Simulation summary

Ni6FeO7 in Amm2 by r2SCAN+U → calculated minimum direct band gap 1.98 eV
Fe<sub>6</sub>SeO<sub>12</sub> in R-3, (0001) surface plane by r²SCAN → E<sub>vac</sub> − E<sub>VBM</sub> 6.56 eV
ordered Mg<sub>0.5</sub>Zn<sub>0.5</sub>S in I-42d by the RPA on formation and cohesion (on r2SCAN's orbitals) → E<sub>f</sub> (RPA) -1.36 eV per atom, atomisation energy per atom within the random phase approximation (RPA) 3.35 eV per atom
Li2Cu2O3 in C2/c by r²SCAN → calculated minimum direct band gap 1.34 eV
MgRu2Te5 in Imm2 by r2SCAN+rVV10 → volume per atom 23.9 Å^3/atom
thorium telluride ThTe<sub>2</sub> in P-3m1 by r2SCAN+rVV10 → ΔE<sub>f</sub> -1.35 eV per atom
cesium sodium europium fluoride Cs<sub>2</sub>NaEuF<sub>6</sub> in Fm-3m by the free ion's multiplets → theoretical free-ion effective moment per f ion at 300 K 3.1 μ_B
magnesium palladium telluride MgPdTe in P-43m by r2SCAN+rVV10 → volume per atom 20.6 Å^3/atom
CuNiCoSnS<sub>4</sub> in P2 by r2SCAN+rVV10 → ΔE<sub>f</sub> -0.43 eV per atom
Mn<sub>13</sub>Pd<sub>7</sub>Cu intermetallic in Imm2 by r²SCAN → ΔE<sub>f</sub> -0.33 eV per atom
Zr<sub>2</sub>Te<sub>3</sub>F<sub>2</sub> in P2<sub>1</sub> by r2SCAN+rVV10 → calculated energy gap 0.00 eV
Ta<sub>2</sub>MnNi<sub>6</sub>Ga<sub>3</sub> intermetallic in I4/mmm by r²SCAN (remark: the magnetic order is undecided) → maximum local magnetic moment 3.84 μ_B, J<sub>s</sub> 0.35 T, absolute value of the spin polarization at E<sub>F</sub> 25 %, min(E<sub>non</sub>-FM) − E<sub>FM</sub> 3.8 meV per magnetic atom
SrCu2O3 in I41/amd by r2SCAN+U → ΔE<sub>f</sub> -1.52 eV per atom
strontium aluminum sulfide Sr<sub>2</sub>AlS<sub>3</sub> in P-31m by r²SCAN → volume per atom 26.4 Å^3/atom
CaCeEuYBi<sub>2</sub>Au<sub>2</sub>O<sub>12</sub> in P1 by a learned potential, on a structure that the potential relaxed and DFT didn't → volume after relaxation with a machine-learning interatomic potential instead of DFT 14.08 Å^3/atom, E<sub>f</sub> (MLIP energy and geometry, not DFT-relaxed) -2.167 eV per atom, ΔE<sub>MLIP</sub> vs. competing phases (MLIP-relaxed, not DFT-relaxed) 79 meV per atom
palladium sulfide Pd<sub>13</sub>S<sub>2</sub> in P-1 by r²SCAN → ΔE<sub>f</sub> -0.10 eV per atom
ordered Sr<sub>0.5</sub>Ca<sub>0.5</sub>AuAs in Pnnm by r²SCAN → shear modulus 34 GPa, tensile modulus 86 GPa
titanium molybdenum silicide TiMoSi<sub>2</sub> in Pnma by r²SCAN → volume per atom 14.3 Å^3/atom
Ta3N4 in I-43d by r²SCAN → total magnetic moment per atom 0.00 μ_B/atom
Mn4Ni3Cu9 in P4/mmm by r²SCAN → calculated energy gap 0.00 eV
Na2CoAlO4 in P2/m, (111) surface, no spin by r²SCAN → E<sub>vac</sub> − E<sub>VBM</sub> 4.00 eV
iron copper aluminum germanide FeCuAlGe in F-43m by PBEsol → maximum local magnetic moment 1.04 μ_B, J<sub>s</sub> 0.00 T, absolute value of the spin polarization at E<sub>F</sub> 0.00 %, min(E<sub>non</sub>-FM) − E<sub>FM</sub> -20 meV per magnetic atom
Sr<sub>2</sub>TeO<sub>5</sub> in C2/m, without spin polarization by r²SCAN → theoretical density 5.78 g/cm^3, E<sub>coh</sub> per atom 4.83 eV per atom
PmTaBr8 in P-1 by r2SCAN+rVV10 → theoretical density 4.81 g/cm^3, energy relative to competing phases 22 meV per atom
ScHf(CN<sub>2</sub>)<sub>2</sub>N in P-1 by r2SCAN+rVV10 → theoretical density 4.49 g/cm^3, energy relative to competing phases 4 meV per atom, E<sub>coh</sub> per atom 6.65 eV per atom
Rh<sub>2</sub>Pt<sub>3</sub>Zn<sub>3</sub> intermetallic in Pmmm by r²SCAN → theoretical density 14.42 g/cm^3, energy relative to competing phases 98 meV per atom, E<sub>coh</sub> per atom 4.42 eV per atom, DOS at the Fermi level 0.59 per eV per atom
scandium rhodium oxide ScRh<sub>3</sub>O<sub>6</sub> in P2<sub>1</sub>/c by r²SCAN → theoretical density 6.97 g/cm^3, energy relative to competing phases 14 meV per atom, E<sub>coh</sub> per atom 5.36 eV per atom
sodium ruthenium tantalum oxide Na<sub>2</sub>RuTaO<sub>6</sub> in P2<sub>1</sub>/c by r²SCAN → total magnetic moment per atom 0.00 μ_B/atom
GeBPO<sub>5</sub> in Pna2<sub>1</sub> by r2SCAN+rVV10 → theoretical density 2.95 g/cm^3, energy relative to competing phases 68 meV per atom, E<sub>coh</sub> per atom 5.70 eV per atom
magnesium cobalt selenide Mg<sub>2</sub>CoSe<sub>3</sub> in Cm by r2SCAN+rVV10 → ΔE<sub>f</sub> -1.05 eV per atom
lithium iron oxide LiFeO<sub>2</sub> in Fdd2 by HSE06 → volume per atom 12.8 Å^3/atom
OsSb2O7 in P21/c by r2SCAN+rVV10 → theoretical density 8.11 g/cm^3, energy relative to competing phases 18 meV per atom, E<sub>coh</sub> per atom 4.78 eV per atom, DOS at the Fermi level 0.03 per eV per atom